First-principles data

| Formula | Space group | System | Functional | Result |
|---|---|---|---|---|
| β-lead(IV) oxide | P4_2/mnm, #136 | point defect C(O), 6.25% C | DFT-PBEsol | computed E_LUMO − E_HOMO 0.000 eV |
| SnGe13 | R3m | neutral H interstitial, 42-atom cell | DFT-HSE06 | computed largest Eg near the Fermi energy 0.304 eV; computed E_LUMO − E_HOMO 0.000 eV |